Crystal & Space group & System & Functional & Volume [Å³ per atom] \\
\hline
Cs3RbBr4 & Cmmm & +1% uniaxial strain along [001] & PET-OMAD-S+D3(BJ) (machine-learned potential) & 42.3 \\